Crystal; System; Method; Remark; Result
the reaction Mo((CH3)3CN)2(N(CH3)2)2* → Mo(CH3C(CH2)(CH3)N)((CH3)3CN)(N(CH3)2)2* + H* on Mo(110) precovered with 9.1 H per nm²; 1.75 nm² cell; harmonic transition-state theory on r²SCAN+rVV10//rev-vdW-DF2; "the same calculation in rev-vdW-DF2 missed its lab check on clean surfaces' barriers; may be too fast, as any rise to the separated fragments isn't counted"; "200 °C forward rate constant, log10(k/s⁻¹) 3.3; 300 °C forward rate constant, log10(k/s⁻¹) 4.9; 400 °C forward rate constant, log10(k/s⁻¹) 6.1; log10 γ (reaction probability per gas-phase collision with the surface, no blocking by the layer, 300 °C) 0.0"
the reaction Ir(chd)* → Ir* + chd* on Ir(111); chd: 1,3-cyclohexadiene; harmonic transition-state theory on optB88-vdW//rev-vdW-DF2; "the same calculation in rev-vdW-DF2 missed its lab check on barriers; DFT didn't follow the whole path"; "200 °C forward rate constant, log10(k/s⁻¹) 0.1; 300 °C forward rate constant, log10(k/s⁻¹) 2.0; 400 °C forward rate constant, log10(k/s⁻¹) 3.3; log10 of the reverse reaction rate per site in s⁻¹ at unit coverages and 300 °C 8.1"
NHN* → NH* + N* on Ru(10-15); -; harmonic transition-state theory on r²SCAN+rVV10//rev-vdW-DF2; the same calculation in rev-vdW-DF2 missed its lab check on barriers; "200 °C forward rate constant, log10(k/s⁻¹) 10.0; 300 °C forward rate constant, log10(k/s⁻¹) 10.5; 400 °C forward rate constant, log10(k/s⁻¹) 10.9; log10 of the reverse reaction rate per site in s⁻¹ at unit coverages and 300 °C -1.4"
the reaction SiClI3* → SiClI2* + I* on Si-terminated tetragonal MoSi2(112); -; harmonic transition-state theory on optB88-vdW//rev-vdW-DF2; "the same calculation in rev-vdW-DF2 missed its lab check on barriers; an adsorbate has partly split; the saddle is mainly another motion than the bond's breaking; further bonds break past the saddle"; "200 °C forward rate constant, log10(k/s⁻¹) 11.4; 300 °C forward rate constant, log10(k/s⁻¹) 11.6; 400 °C forward rate constant, log10(k/s⁻¹) 11.8"
RhO(CH2CHCHCH2)* → Rh(CH2CHCHCH2)* + O* on Rh(111); -; harmonic transition-state theory on optB88-vdW//rev-vdW-DF2; "the same calculation in rev-vdW-DF2 missed its lab check on barriers; the saddle has no imaginary mode on a rigid slab; DFT didn't follow the whole path"; "200 °C forward rate constant, log10(k/s⁻¹) 12.6; 300 °C forward rate constant, log10(k/s⁻¹) 12.6; 400 °C forward rate constant, log10(k/s⁻¹) 12.6; log10 of the reverse reaction rate per site in s⁻¹ at unit coverages and 300 °C 11.1"
I transfer from adsorbed cyclo[CH(SiI2)CHCHCHCH] to the Si-terminated IrSi(011) surface (indexed with b < a < c) to form adsorbed cyclo[CH(SiI)CHCHCHCH]; -; harmonic transition-state theory on RPBE//rev-vdW-DF2; -; "200 °C forward rate constant, log10(k/s⁻¹) 11.8; 300 °C forward rate constant, log10(k/s⁻¹) 11.9; 400 °C forward rate constant, log10(k/s⁻¹) 12.0; log10 of the reverse reaction rate per site in s⁻¹ at unit coverages and 300 °C 9.3"
SiHF3* → SiHF2* + F* on W(110); -; harmonic transition-state theory on optB88-vdW//rev-vdW-DF2; "the same calculation in rev-vdW-DF2 missed its lab check on barriers; it probably has a faster way to split; the saddle is mainly another motion than the bond's breaking"; "200 °C forward rate constant, log10(k/s⁻¹) 8.4; 300 °C forward rate constant, log10(k/s⁻¹) 8.9; 400 °C forward rate constant, log10(k/s⁻¹) 9.3; log10 of the reverse reaction rate per site in s⁻¹ at unit coverages and 300 °C 0.4; log10 of the probability of reaction per surface impingement from the gas at 300 °C -4.0"
reaction SiCl* → Cl* + Si* on Si/Ti-terminated C54-TiSi2(131) (axes a < b < c); -; harmonic transition-state theory on optB88-vdW//rev-vdW-DF2; "the same calculation in rev-vdW-DF2 missed its lab check on barriers; the saddle is mainly another motion than the bond's breaking"; "200 °C forward rate constant, log10(k/s⁻¹) 12.1; 300 °C forward rate constant, log10(k/s⁻¹) 12.1; 400 °C forward rate constant, log10(k/s⁻¹) 12.1; log10 of the reverse reaction rate per site in s⁻¹ at unit coverages and 300 °C 2.5"
cleavage of hydrogen from surface-bound CH3CH2CH2CH, with CH3CH2CH2C and H both staying adsorbed, on CoSi2(111) terminated by silicon; -; harmonic transition-state theory on rev-vdW-DF2; this method missed its lab check on barriers; "200 °C forward rate constant, log10(k/s⁻¹) -0.1; 300 °C forward rate constant, log10(k/s⁻¹) 2.3; 400 °C forward rate constant, log10(k/s⁻¹) 3.9; log10 of the reverse reaction rate per site in s⁻¹ at unit coverages and 300 °C 7.0"
reaction H2O* + Br* → HBr* + OH* on Si-terminated Mo3Si(110); -; harmonic transition-state theory on rev-vdW-DF2; this method missed its lab check on barriers; "log10 k_fwd (s⁻¹ per site, unit coverages) at 200 °C 6.0; log10 k_fwd (s⁻¹ per site, unit coverages) at 300 °C 7.1; log10 k_fwd (s⁻¹ per site, unit coverages) at 400 °C 8.0; log10 of the reverse reaction rate per site in s⁻¹ at unit coverages and 300 °C 11.6"
c-[CH2CHCHCHCHCHCHCH]* + O* → c-[CCHCH2CHCHCHCHCH]* + OH* on Cu(111); -; harmonic transition-state theory on rev-vdW-DF2; this method missed its lab check on barriers; "log10 k_fwd (s⁻¹ per site, unit coverages) at 200 °C 4.2; log10 k_fwd (s⁻¹ per site, unit coverages) at 300 °C 5.8; log10 k_fwd (s⁻¹ per site, unit coverages) at 400 °C 6.9; log10 of the reverse reaction rate per site in s⁻¹ at unit coverages and 300 °C 7.3"
reaction RhCl(PF3)2* + AlCl3* → Rh(PF3)2* + AlCl4* on the Al/Rh-terminated RhAl(110) surface; -; harmonic transition-state theory on optB88-vdW//rev-vdW-DF2; "the same calculation in rev-vdW-DF2 missed its lab check on barriers; only an estimate, as no saddle converged; further bonds break past the saddle"; "log10 k_fwd (s⁻¹ per site, unit coverages) at 200 °C 3.7; log10 k_fwd (s⁻¹ per site, unit coverages) at 300 °C 5.2; log10 k_fwd (s⁻¹ per site, unit coverages) at 400 °C 6.2; log10 of the reverse reaction rate per site in s⁻¹ at unit coverages and 300 °C 1.0"